First-principles data

Crystal & Case & Theory & Remark & Result \\
\hline
anatase cell of 8 TiO$_{2}$ units in which aluminum replaces 2 of the titanium atoms and 1 oxygen atom is missing & lowest arrangement found, (001) film at +2% biaxial strain, space group P-1, the ideal anatase cell's axes a ≤ b, single domain at 0 K and fixed strain & PBEsol & the same calculation in r2SCAN+rVV10 missed its lab check & out-of-plane differential permittivity averaged over fields from −1 to +1 MV/cm 16.3; out-of-plane ΔP at 1 MV/cm 1.35 μC/cm2; out-of-plane W$_{st}$ at 1 MV/cm 0.68 J/cm³ \\
perovskite SrTiO3 with 1 La for Sr and 1 Al for Ti in 4 formula units & lowest arrangement found, (001) film clamped to the lattice of LaNiO3, space group P2, pseudocubic axes a ≤ b, single domain at 0 K and fixed strain & r2SCAN+rVV10 with PBEsol's Born charges and ε∞ & this method missed its lab check; for one orientation of the dopants; omits the quantum motion that keeps real SrTiO3 non-polar & out-of-plane differential permittivity averaged over fields from −1 to +1 MV/cm 72.1; out-of-plane polarization change ΔP$_{⊥}$ under a field of 1 MV/cm applied in the stiffer sense 6.25 μC/cm2; energy-storage density W at 1 MV/cm normal to the film in the stiffer sense 3.00 J/cm³ \\
(101)-oriented TiO$_{2}$/HfO$_{2}$ superlattice in the rutile structure & 1 and 1 cation planes in turn, stress-free, space group Pc, the ideal rutile cell's axes, single domain at 0 K and fixed strain & r2SCAN+rVV10 with PBEsol's Born charges and ε∞ & this method missed its lab check; the cell is polar, so this may be a frozen ferroelectric's response; undoped rutile TiO2 comes out much too soft & cross-plane relative permittivity ε$_{r}$ between applied fields of ±1 MV/cm 47.3; polarization induced by 1 MV/cm (normal to the layers, in the stiffer sense) 4.10 μC/cm²; energy density stored at 1 MV/cm (normal to the layers, in the stiffer sense) 2.04 J/cm³; polarization induced by 1 MV/cm (normal to the layers, in the softer sense) 4.11 μC/cm²; energy density stored at 1 MV/cm (normal to the layers, in the softer sense) 2.04 J/cm³ \\
rock-salt-structured MgO with Mg-site Be substitution (6 in 16 f.u.) & lowest arrangement found, stress-free, space group P1, pseudocubic axes a ≤ b ≤ c, single domain at 0 K and fixed strain & PBEsol & not checked against measurements; the rock-salt cell is probably only metastable; the rock-salt cell is far from its ideal form; r2SCAN+rVV10 misses the rise in permittivity seen in real (Be,Mg)O films & c-axis relative permittivity between −1 and +1 MV/cm 19.2; change in c-axis polarization on applying 1 MV/cm along c with the stiffer polarity 1.60 μC/cm2; energy storage density at 1 MV/cm in the stiffer direction along the c axis 0.79 J/cm³; induced polarization at 1 MV/cm in the softer direction along the c axis 1.63 μC/cm2; electrostatic energy density stored under a field of 1 MV/cm applied in the softer sense of the c axis 0.82 J/cm³ \\